Crystal  Symmetry  System  Method  Result
orthorhombic TaMg$_2$LaN$_4$  Pmn2$_1$, #31  holes  HSE06 + spin-orbit coupling  Seebeck coefficient α for a doping density of 1e+18/cm³ at 300 K 636 μV K⁻¹; Seebeck coefficient α for a doping density of 1e+19/cm³ at 300 K 438 μV K⁻¹; Seebeck coefficient α for a doping density of 1e+20/cm³ at 300 K 244 μV K⁻¹; Seebeck coefficient α for a doping density of 1e+21/cm³ at 300 K 83 μV K⁻¹
rhombohedral Zr$_3$O$_2$  R$\bar{3}$c, #167  -  DFT (r2SCAN)  minimum Zr–O interatomic distance 2.26 Å